Calculated properties

compound	system	theory	remark	energy of segregation from the corresponding site 4.2 Å deep to this site (negative if favorable) [eV]
Cl in place of one Ti atom 2.2 Å below the TiN(100) surface	optimized geometry has Cl off its nominal site	RPBE on rescaled rev-vdW-DF2 geometries	the same calculation in rev-vdW-DF2 missed its lab check on pure metals; metastable, as the impurity lies over 1 eV lower away from the site; reference state: run without spin, though it may be magnetic	0.64